First-principles data

Compound; Symmetry; Case; Theory; Result
GaAl4N5; Immm; at p = 3 GPa; r2SCAN; "maximum distance from Ga to its first-shell neighbors 2.075 Å; ΔV/V -1.071 %"
GaAl3N4; Cm; (001) biaxial strain, ε = -0.5%; r2SCAN; "maximum distance from Ga to its first-shell neighbors 1.951 Å; strain perpendicular to the (001) plane 0.337 %"
InGaSSe; Cm; (001) biaxial strain, ε = -1.5%; r²SCAN+D3(BJ); "maximum distance from Ga to its first-shell neighbors 2.602 Å; strain perpendicular to the (001) plane 3.793 %"
In2AlGaSe4; P1; -; PBEsol; maximum distance from Ga to its first-shell neighbors 2.452 Å
Mg2GaSi; Amm2; -1.5% uniaxial strain along [100]; r2SCAN; "maximum distance from Ga to its first-shell neighbors 2.927 Å; mean lateral strain ε_lat 0.279 %"
Li2Ga; Cmcm; -2% [010] uniaxial strain; r2SCAN; "maximum distance from Ga to its first-shell neighbors 3.139 Å; mean lateral strain ε_lat 0.387 %"
ScGaAl2N4; Cmmm; -1.2% [100] uniaxial strain; r2SCAN; "maximum distance from Ga to its first-shell neighbors 2.079 Å; mean lateral strain ε_lat 0.266 %"
Ga4Te3Se3; P1; at p = 4 GPa; r2SCAN; "maximum distance from Ga to its first-shell neighbors 2.630 Å; ΔV/V -10.00 %"
In2Ga4AlP7; Imm2; -; r2SCAN; maximum distance from Ga to its first-shell neighbors 2.385 Å
GaAl2N3; Immm; -; r2SCAN; maximum distance from Ga to its first-shell neighbors 2.088 Å
Sc2GaP; Cmcm; (001) biaxial strain, ε = +0.5%; r2SCAN; "maximum distance from Ga to its first-shell neighbors 3.152 Å; strain perpendicular to the (001) plane -0.420 %"
Ga2AlBP4; Amm2; -4.5% [010] uniaxial strain; r2SCAN; "maximum distance from Ga to its first-shell neighbors 2.367 Å; mean lateral strain ε_lat 1.041 %"